formula; space group; system; functional; remark; result
TaSn4S7Se3; P3m1; neutral sulfur interstitial, pure-element reservoirs, 45-atom supercell; r2SCAN-L; doubtful: it includes the strain energy of another functional's geometry; E_f 1.7 eV
KNa2Au3P2; R-3m; -; HSE06; -; "calculated max. energy gap near EF 0.987 eV; calculated E_LUMO − E_HOMO 0.987 eV"
CsSiP2O7F; P21; indium on the silicon site, 1/4 substitution; r2SCAN+rVV10; -; "net spin magnetic moment per cell 1 μB; max. atomic spin moment ms 0.138 μB"
Zr2Ni2Au; P4/mbm; Ti substituting for Zr, 1 in 12; rMS-RPBEl; -; electronic density of states near the Fermi level (within about 0.4 eV) 0.685 states/eV per atom
Mn2VCo6Ge3; Immm; -; r²SCAN; -; mean atomic volume 12 Å³ per atom
Y2Cu6Al; P-3m1; (10-10) surface plane, film thickness 13.9 Å; r2SCAN+SOC; -; workfunction 3.2 eV
H6NC2OCl; P21/m; As substituting for C (next to 3 H), 1 in 8; HSE06+D3; -; "lattice parameter along the a axis 5.900 angstrom; lattice constant b 6.369 angstrom; c 6.350 angstrom; ⟨d⟩ from the doped site to its 3 NNs 1.510 angstrom; relative change in volume per atom 5.235 %"
WC-type ZrSe; P-6m2; neutral oxygen interstitial, selenium-rich, 54 atoms/cell; r²SCAN; -; E_f -4.0 eV
RbBC4N4 (rubidium tetracyanoborate); I41/a; germanium on the boron site, 1/4 substitution; GGA-PBEsol; doubtful: the cell's symmetry or starting geometry may have kept it from a lower structure; max. atomic spin moment ms 0.068 μB
CaHf3Pd12; P4/mmm; tungsten on the hafnium site (site 1 of 2), 1/6 substitution; r2SCAN+SOC; -; electronic density of states near the Fermi level (within about 0.4 eV) 0.281 states/eV per atom
Zr3SSe3Te2; Cm; -; PET-OMat-S (machine-learned potential); doubtful: it includes the strain energy of another functional's geometry; ΔEf -1.2 eV atom⁻¹
SrAu2In; P63/mmc; neutral In-on-Au antisite, 32-atom cell, from the pure elements; PET-OMAD-S (machine-learned potential); -; E_f 0.4 eV
ordered PbS0.25Te0.75; C2/m; (100) surface plane, film thickness 21.8 Å; WC; -; E_vac − E_VBM 5.1 eV
Pt2NiCuAl6; P3m1; -; r²SCAN; -; "lattice parameter along the a axis 4.156 angstrom; c 10.08 angstrom"
Co2Ni; I41/amd; (001) surface plane, film thickness 5.2 Å; GGA-PBEsol; -; "electronic density of states near the Fermi level (within about 0.2 eV) 1.509 states/eV per atom; spin polarisation of the electronic states near the Fermi level -77.30 %; max. atomic spin moment ms 1.931 μB"
In2Te3; P1; Zn substituting for In (4-fold site), 1 in 14; rVV10; doubtful; energy of substitution 0.2 eV